Computed values

formula & space group & functional & result \\
\hline
MgLaGe & P4/nmm & r2SCAN & ⟨q_Bader⟩(La) 1.13 e; ⟨q_Bader⟩(Mg) 1.48 e; ⟨q_Bader⟩(Ge) -2.61 e \\
Nb₂MnO₆ & C2/m & r2SCAN+U & ⟨q_Bader⟩(Mn) 1.62 e; ⟨q_Bader⟩(Nb) 2.82 e; ⟨q_Bader⟩(O) -1.21 e \\
Sn₆NiLa₂ & Amm2 & r2SCAN & ⟨q_Bader⟩(La) 1.42 e; ⟨q_Bader⟩(Ni) -0.61 e; ⟨q_Bader⟩(Sn) -0.37 e \\
C₁₇H₁₀BrNO₃ & P1̄ & r2SCAN+rVV10 & ⟨q_Bader⟩(C) 0.23 e; ⟨q_Bader⟩(H) 0.08 e; ⟨q_Bader⟩(O) -1.14 e; ⟨q_Bader⟩(N) -1.28 e; ⟨q_Bader⟩(Br) -0.08 e \\